Simulation summary

HSE06 run on a Si dangling bond (backed by two O and one Si) near the interface of SiO2 on Si0.75Ge0.25(110) strained to Si, 1.4 Å into the amorphous SiO2 from interface 1, total charge 0, reaction: Si-Cl + H2O → Si-OH + HCl (remark: one path at one site in one model; a higher saddle may be missing; not checked against measurements) finished: relative energy of the transition structure (zero: neutral passivated defect alone + gaseous H2O) = 0.97 eV
r2SCAN run on gallium dangling bond back-bonded to three nitrogen atoms near the interface of SiO2 on polar GaN faces, 0.7 Å into the GaN from interface 1, the Ga face, (0001), of GaN against SiO2, total charge 0, reaction: among the atoms of Ga-F + H2O, a step that breaks Ga-O, Ga-F and O-H and forms Ga-O, Ga-O and F-H (remark: one path at one site in one model; a more direct path may be much lower; an end point may not be fully relaxed; may include a change elsewhere in the stack; not checked against measurements) finished: relative energy of the transition structure (zero: neutral passivated defect alone + gaseous H2O) = -0.13 eV